* Au3 La2 Pd2 in C2/m, neutral palladium on the gold site (PdAu) (12-fold site), 28-atom supercell: r2SCAN average outward displacement of the defect's nearest neighbors -0.024 Å, largest host-atom relaxation distance 0.043 Å
* Hf3 Pt3 Ti2 in P6₃/mcm, neutral titanium vacancy (VTi), 32-atom supercell: r2SCAN average outward displacement of the defect's nearest neighbors -0.072 Å, largest host-atom relaxation distance 0.317 Å
* Nb1 O4 Zr1 in C2/m, neutral zirconium vacancy (VZr), 36-atom supercell: r2SCAN average outward displacement of the defect's nearest neighbors 0.177 Å, largest host-atom relaxation distance 0.435 Å
* As2 Cs1 Cu2 Rb3 in Pm, neutral cesium on the rubidium site (CsRb) (next to 4 As, 2 Cs, 4 Cu and 4 Rb), 32-atom supercell: r2SCAN average outward displacement of the defect's nearest neighbors 0.025 Å, largest host-atom relaxation distance 0.110 Å
* TiAuAl2 in P4/mmm, neutral Ti vacancy, 32-atom cell: r2SCAN average outward displacement of the defect's nearest neighbors -0.056 Å, largest host-atom relaxation distance 0.084 Å
* MgZn3S2Te2 in P3m1, neutral Te vacancy (site 2 of 4), 48-atom cell: r2SCAN average outward displacement of the defect's nearest neighbors -0.314 Å, largest host-atom relaxation distance 0.526 Å
* Al6 As6 Ga1 P1 in R3m, neutral aluminum vacancy (VAl) (site 3 of 6), 42-atom supercell: r2SCAN average outward displacement of the defect's nearest neighbors -0.160 Å, largest host-atom relaxation distance 0.175 Å
* Pd1 Ru3 Sc4 in P4/mmm, neutral palladium vacancy (VPd), 32-atom supercell: r2SCAN average outward displacement of the defect's nearest neighbors -0.049 Å, largest host-atom relaxation distance 0.049 Å
* Hf1 Zr2 in P6/mmm, neutral zirconium vacancy (VZr), 36-atom supercell: r2SCAN average outward displacement of the defect's nearest neighbors -0.153 Å, largest host-atom relaxation distance 0.569 Å
* Ac1 Cl4 K1 in P4/mmm, neutral potassium on the actinium site (KAc), 24-atom supercell: r2SCAN average outward displacement of the defect's nearest neighbors 0.167 Å, largest host-atom relaxation distance 0.168 Å
* Ti3CoS6 in R-3, neutral S vacancy, 30-atom cell: r2SCAN average outward displacement of the defect's nearest neighbors 0.226 Å, largest host-atom relaxation distance 0.366 Å
* Ge3 Ir4 La2 Ti1 in P4̄m2, neutral titanium on the germanium site (TiGe) (4-fold site), 30-atom supercell: r2SCAN average outward displacement of the defect's nearest neighbors -0.075 Å, largest host-atom relaxation distance 0.108 Å